Simulation summary

Crystal & Case & Theory & Length of the breaking O-H bond in the transition state [Å] & abs(ν$_{imag}$) at the TS, rigid slab [1/cm] & Bader charge on the adsorbate in the transition state (net) [e] \\
\hline
HCOOH* → HCOO* + H* on Ru(0001) precovered with 2.9 CH$_2$CHCH$_2$/nm² & 1.02 nm² surface supercell & rev-vdW-DF2 & 1.32 & 1039 & -0.42 \\